Simulation summary

At the DFT (r2SCAN) level, interstitial N at the Σ9 (221)[1-10] symmetric tilt grain boundary in CsCl-type RuAl (most stable site, one solute atom per 0.80 nm²) shows a nearest Al neighbor distance of the N solute of 1.92 Å, a nearest Ru neighbor distance of the N solute of 2.00 Å, a net atomic charge of the N solute (Bader) of -1.61 e and a Voronoi cell volume of the N solute of 10.0 Å3.

According to DFT (r2SCAN), RuAl(110)/WC-type TaN(0001) CSL heterointerface (Ta-terminated TaN) with interstitial N (solute at its lowest-energy site, one per 1.51 nm², with TaN strained 1.6% and -0.5% to fit a 6:10 surface-cell match at 24.7° rotation) (remark: an idealized interface, with no sites tried inside the TaN) has a nearest Al neighbor distance of the N solute of 1.96 Å, a nearest Ru neighbor distance of the N solute of 1.98 Å, a nearest Ta neighbor distance of the N solute of 2.02 Å, a net atomic charge of the N solute (Bader) of -1.72 e and a Voronoi cell volume of the N solute of 9.4 Å3.

At the DFT (r2SCAN) level, interstitial N at the coincidence interface of Al3Sc(111) with N-terminated WC-type TaN(0001) (solute at its lowest-energy site, one per 0.87 nm², with TaN strained -1.6% and -1.6% to fit a 1:4 surface-cell match at 0° rotation) (remark: an idealized interface, with no sites tried inside the TaN) shows a nearest Al neighbor distance of the N solute of 1.79 Å, a nearest Sc neighbor distance of the N solute of 2.04 Å, a net atomic charge of the N solute (Bader) of -2.35 e and a Voronoi cell volume of the N solute of 10.2 Å3.

According to DFT (r2SCAN), interstitial nitrogen at the (112)/[11̄0] symmetric tilt boundary in θ-phase CuAl₂ (most energetically favourable site, 1 impurity atom per 0.83 nm²) has a nearest Al neighbor distance of the N solute of 1.84 Å, a net atomic charge of the N solute (Bader) of -2.56 e and a Voronoi cell volume of the N solute of 10.5 Å3.